Calculated properties

H on the N site at the 180° domain boundary on the (10-10) plane in wurtzite AlN, IDB* zigzag inversion boundary, net charge +2 on the defect, defect density on the wall 1 per 93 Å² by r²SCAN+rVV10 => shortest bond of H (at its best place at the wall) 1.97 Å, Bader charge of H (at its best place at the wall) -0.88 e, shortest bond of H (in its preferred domain) 2.00 Å, Bader charge of H (in its preferred domain) -0.88 e
a proton bound to O at the 180° domain wall on (100) in tetragonal PbTiO3, with a and b clamped to SrTiO3, charge +1, defect at (0.5, 0.5, 0) of the non-polar parent's cell, one defect per 65 Å² of wall by r²SCAN+rVV10 => shortest bond of H (at its best place at the wall) 0.97 Å, Bader charge of H (at its best place at the wall) 0.54 e, shortest bond of H (in its preferred domain) 0.97 Å, Bader charge of H (in its preferred domain) 0.54 e